formula	symmetry	case	functional	remark	ΔH relative to P4/ncc [meV per atom]
WO3	P4/nmm	at 8 GPa	GGA-PBE	doubtful: it includes the strain energy of another functional's geometry	36.09